Simulation summary

| formula | space group | theory | result |
|---|---|---|---|
| Ra2CdRuO6 | Fm-3m | DFT (r2SCAN) | PDOS(E_F) of radium 6d orbitals per eV per atom of Ra 0.095; PDOS(E_F) of cadmium 4d orbitals per eV per atom of Cd 0.010; PDOS(E_F) of ruthenium 4d orbitals per eV per atom of Ru 1.94; PDOS(E_F) of oxygen 2p orbitals per eV per atom of O 0.46 |
| RhCu2Sn4 | R-3m | DFT (r2SCAN) | PDOS(E_F) of rhodium 4d orbitals per eV per atom of Rh 0.49; PDOS(E_F) of copper 3d orbitals per eV per atom of Cu 0.12; PDOS(E_F) of tin 5s orbitals per eV per atom of Sn 0.074; PDOS(E_F) of tin 5p orbitals per eV per atom of Sn 0.34 |
| La4RuSn8 | Pmm2 | DFT (r2SCAN) | PDOS(E_F) of lanthanum 5d orbitals per eV per atom of La 0.64; PDOS(E_F) of lanthanum 4f orbitals per eV per atom of La 0.089; PDOS(E_F) of ruthenium 4d orbitals per eV per atom of Ru 1.47; PDOS(E_F) of tin 5s orbitals per eV per atom of Sn 0.038; PDOS(E_F) of tin 5p orbitals per eV per atom of Sn 0.43 |
| EuIrGe3 | I4mm | DFT (r2SCAN) | PDOS(E_F) of europium 5d orbitals per eV per atom of Eu 0.22; PDOS(E_F) of europium 4f orbitals per eV per atom of Eu 0.88; PDOS(E_F) of iridium 5d orbitals per eV per atom of Ir 0.34; PDOS(E_F) of germanium 4s orbitals per eV per atom of Ge 0.044; PDOS(E_F) of germanium 4p orbitals per eV per atom of Ge 0.21 |
| VFe8 | I4/mmm | DFT (r2SCAN) | PDOS(E_F) of vanadium 3d orbitals per eV per atom of V 0.36; PDOS(E_F) of iron 3d orbitals per eV per atom of Fe 0.48 |
| Nb2VB6 | P6/mmm | DFT (r2SCAN) | PDOS(E_F) of niobium 4d orbitals per eV per atom of Nb 0.68; PDOS(E_F) of vanadium 3d orbitals per eV per atom of V 1.15; PDOS(E_F) of boron 2p orbitals per eV per atom of B 0.095 |
| Nb10Ge7 | P-3m1 | DFT (r2SCAN) | PDOS(E_F) of niobium 4d orbitals per eV per atom of Nb 0.65; PDOS(E_F) of germanium 4s orbitals per eV per atom of Ge 0.007; PDOS(E_F) of germanium 4p orbitals per eV per atom of Ge 0.081 |
| Sr2NiCu3Ge4 | P-4m2 | DFT (r2SCAN) | PDOS(E_F) of strontium 4d orbitals per eV per atom of Sr 0.40; PDOS(E_F) of nickel 3d orbitals per eV per atom of Ni 0.75; PDOS(E_F) of copper 3d orbitals per eV per atom of Cu 0.14; PDOS(E_F) of germanium 4s orbitals per eV per atom of Ge 0.058; PDOS(E_F) of germanium 4p orbitals per eV per atom of Ge 0.47 |
| ScCuBeP2 | P3m1 | DFT (r2SCAN) | PDOS(E_F) of scandium 3d orbitals per eV per atom of Sc 0.12; PDOS(E_F) of copper 3d orbitals per eV per atom of Cu 0.026; PDOS(E_F) of phosphorus 3p orbitals per eV per atom of P 0.034 |
| V2MoCr | F-43m | DFT (r2SCAN) | PDOS(E_F) of vanadium 3d orbitals per eV per atom of V 1.00; PDOS(E_F) of molybdenum 4d orbitals per eV per atom of Mo 0.38; PDOS(E_F) of chromium 3d orbitals per eV per atom of Cr 0.67 |
| NbNi15Sn4 | P4/mmm | DFT (r2SCAN) | PDOS(E_F) of niobium 4d orbitals per eV per atom of Nb 0.12; PDOS(E_F) of nickel 3d orbitals per eV per atom of Ni 0.21; PDOS(E_F) of tin 5s orbitals per eV per atom of Sn 0.002; PDOS(E_F) of tin 5p orbitals per eV per atom of Sn 0.15 |
| Chevrel-phase TlMo6Se8 | - | DFT (r2SCAN) | PDOS(E_F) of thallium 6s orbitals per eV per atom of Tl 0.019; PDOS(E_F) of thallium 6p orbitals per eV per atom of Tl 0.16; PDOS(E_F) of molybdenum 4d orbitals per eV per atom of Mo 0.88; PDOS(E_F) of selenium 4p orbitals per eV per atom of Se 0.37 |